* tetragonal In2GaAlSb2As2 in No. 115, m/n superlattice, m = 4, n = 4: PBE (remark: doubtful: it includes the strain energy of another functional's geometry) ΔEf -0.19 eV/atom
* tetragonal RbLiSe in No. 129: PET-OMat-S (machine-learned potential) ΔEf -1.19 eV/atom
* orthorhombic ordered Sn0.5Si0.5O2 in No. 31: PBEsol hole effective mass mh* harmonically averaged over directions 1.580 mₑ
* cubic Ta2MoCo in No. 225: MACE-MPA-0 (machine-learned potential) atomic volume 15.5 Å³/atom